{"formula": "C15 yttrium dialuminide", "case": "neutral interstitial O atom, 48-atom simulation cell, Y-rich chemical potentials", "xc": "DFT-PBE", "E_form [eV]": -3.5}
{"formula": "MgZnO2", "sg": "C2", "case": "neutral O vacancy (next to 2 Mg and 2 Zn), 36-atom cell", "xc": "DFT-PBEsol", "mean radial shift ⟨Δr⟩ of the defect's first neighbours (negative if inward) [Å]": -0.085, "largest host-atom relaxation distance [Å]": 0.200}
{"formula": "ZnCdHfGeO₆", "sg": "R3", "xc": "DFT-PBE", "volume per atom [A^3/atom]": 11}
{"formula": "platinum ditelluride", "case": "substitutional P impurity at the Te site in a sheet, 4.17% P substitution", "xc": "PW91", "EA [eV]": 4.6}
{"formula": "HfTiH4", "sg": "R-3m", "case": "(11-20) surface, 4.9 Å film", "xc": "DFT-PBE", "specific surface energy [J m⁻²]": 1.6}
{"formula": "cadmium(II) iodide", "case": "substitutional Tl impurity at the Cd site in a sheet, 1 in every 12 substituted", "xc": "DFT-PBE", "total spin magnetic moment of the cell [μB]": 1, "highest spin moment of any atom [μB]": 0.209}
{"formula": "W2Se3S", "case": "sheet", "xc": "DFT-PBEsol", "a [Å]": 3.238, "unit-cell edge length b [Å]": 5.605, "out-of-plane distance between the outermost atoms [Å]": 3.398}
{"formula": "anti-CdI2-type dititanium monoxide", "case": "(112̄0) surface, film 8.9 angstroms in thickness", "xc": "DFT-PBE", "average nearest-neighbour interatomic distance [Å]": 2.049, "distance between the top and bottom atomic planes of the slab [Å]": 7.274, "smallest interatomic separation [Å]": 1.966}